DFT results

According to HSE06, chalcopyrite copper indium telluride has a computed direct band gap of 0.974 eV. Measurements on it find a band gap of 0.95 eV (chalcopyrite, 298 K).